Calculations on Ga2BaSi2(1 1 0) (Cmcm) (11.9 Å film) with r²SCAN yield a mean nearest-neighbour (NN) spacing of 2.590 angstrom, a slab thickness d between the centres of the outermost atoms of 11.05 angstrom and a minimum nearest-neighbour distance of 2.347 angstrom.